Simulation summary

According to r2SCAN meta-GGA, Fe3PtPdNi7 [Pmmm] has a heat of formation of -0.12 eV per atom.